Cu2ZnSiS2Te2 in C2 by DFT-PBEsol -> energy of formation -0.3 eV per atom
TiMoNi in Fmmm by optPBE-vdW (remark: doubtful: it includes the strain energy of another functional's geometry) -> energy of formation -0.2 eV per atom
SrInGa in P3m1 by DFT-PBEsol -> energy of formation -0.4 eV per atom
GaBAsSb in Pmm2 by r2SCAN+SOC (remark: doubtful: it includes the strain energy of another functional's geometry) -> energy of formation 0.1 eV per atom
TaNb2Cr2Mo in Cmmm by MACE-MPA-0 (machine-learned potential) -> energy of formation 0.1 eV per atom
PtRhB2 in I-4m2 by OFR2 -> energy of formation -0.1 eV per atom
LiSiNO in R3m by RPA@r2SCAN -> energy of formation -1.9 eV per atom
Mg2SrWO6 in C2/m by DFT (LDA) -> energy of formation -2.9 eV per atom
SrCa2O3 in P-3m1 by DFT (r2SCAN) -> energy of formation -3.1 eV per atom
B-type yttrium oxide by SevenNet-0+D3(BJ) (machine-learned potential) -> energy of formation -3.6 eV per atom [observed: Y2O3 (cubic, Ia-3): formation enthalpy = -455.4 kcal/mol, or -3.95 eV/atom (298 K)]
Ga4BAs5 in R3m by DFT (r2SCAN) -> energy of formation -0.3 eV per atom
YPdLi4 in F-43m by r2SCAN-L -> energy of formation -0.1 eV per atom
Ti2TaVC2 in Cm by PET-OMat-S (machine-learned potential) -> energy of formation -0.6 eV per atom
Ni6Zn2N in P4/mmm by SevenNet-0 (machine-learned potential) -> energy of formation -0.2 eV per atom
Cu5Al in F-43m by DFT (LDA) -> energy of formation 0.0 eV per atom
ZrPdCu in I4mm by optPBE-vdW -> energy of formation -0.5 eV per atom
TiMo2VSi4 in Pmm2 by DFT-PBEsol -> energy of formation -0.4 eV per atom
Ca4Zn2SbAsBi2 in Cm by SCAN+rVV10 (remark: doubtful: it includes the strain energy of another functional's geometry) -> energy of formation -0.9 eV per atom
WSi5C6 in P3m1 by rSCAN (remark: doubtful: it includes the strain energy of another functional's geometry) -> energy of formation -0.1 eV per atom
Ti2Te in P6_3/mmc by DFT (r2SCAN) -> energy of formation -0.3 eV per atom
Cs2Li2ZrSe4 in C222 by AM05 (remark: doubtful: it includes the strain energy of another functional's geometry) -> energy of formation -1.3 eV per atom
WSn2SSe5 in P3m1 by r2SCAN+rVV10 -> energy of formation -0.4 eV per atom
CdHg4Se4Te in Cm by DFT (r2SCAN) (remark: doubtful: it includes the strain energy of another functional's geometry) -> energy of formation -0.3 eV per atom
LaTaN2O in Pmc2_1 by DFT (r2SCAN) -> energy of formation -2.2 eV per atom
TeSO4 in Ima2 by PBEsol+D3(BJ) (remark: doubtful: it includes the strain energy of another functional's geometry) -> energy of formation -1.2 eV per atom
Li2Ni4As3P in Amm2 by DFT-PBEsol -> energy of formation -0.5 eV per atom
TaAgAl in Imma by DFT (LDA) (remark: doubtful: it includes the strain energy of another functional's geometry) -> energy of formation 0.0 eV per atom
SnPbGe2 in Pmc2_1 by DFT (r2SCAN) -> energy of formation 0.2 eV per atom
Ti2PdSb3 in P-4m2 by hybrid DFT (HSE06) -> energy of formation -0.5 eV per atom
ZrVW2 in P4/mmm by SevenNet-l3i5 (machine-learned potential) (remark: doubtful: it relaxed to a cell whose proportions differ from the given one's by over 8%) -> energy of formation 0.0 eV per atom
SrCaCdAsSb in Cmc21 by hybrid DFT (HSE06) -> energy of formation -1.0 eV per atom
PbVO2H in P4/mmm by DFT-PBEsol (remark: not the ground state; doubtful) -> energy of formation -1.2 eV per atom